First-principles data

| compound | space group | case | functional | remark | result |
|---|---|---|---|---|---|
| corundum (aluminum oxide) | - | selenium substitutional on oxygen, net spin moment: 1 μB for charge +5, 0 μB for charge +4 | HSE06 hybrid DFT | it has rearranged away from the named sites; an unsure charge correction | mass-weighted structural difference ΔQ = (Σ m$_i$ ΔR_i²)^½ between charge states +5 and +4 2.49 amu^½ Å; largest shift in atomic position between the relaxed +5 and +4 charge states 0.23 Å |
| α-quartz silica | - | arsenic substitutional on oxygen, total spin moment of 1 μB in the +2 charge state and 0 μB in the +1 charge state, with a metastable structure in the +2 charge state | DD-r2SCAN | the spin is unsure; a lower electronic state was found; a lower state was found | mass-weighted structural difference ΔQ = (Σ m$_i$ ΔR_i²)^½ between charge states +2 and +1 9.66 amu^½ Å; largest shift in atomic position between the relaxed +2 and +1 charge states 0.70 Å |
| bixbyite indium(III) oxide | - | phosphorus substitutional on oxygen, net spin moment: 1 μB for charge +2, 0 μB for charge +1 | HSE06 hybrid DFT | it has rearranged away from the named sites; one charge is never the lowest (negative U) | mass-weighted structural difference ΔQ = (Σ m$_i$ ΔR_i²)^½ between charge states +2 and +1 2.56 amu^½ Å; largest shift in atomic position between the relaxed +2 and +1 charge states 0.12 Å |
| monoclinic HfO2 | P21/c | interstitial Li, net spin 1 μB at charge 0 and 0 μB at charge -1 | HISS | one charge is never the lowest (negative U) | mass-weighted structural difference ΔQ = (Σ m$_i$ ΔR_i²)^½ between charge states 0 and -1 2.82 amu^½ Å; largest shift in atomic position between the relaxed 0 and -1 charge states 0.17 Å |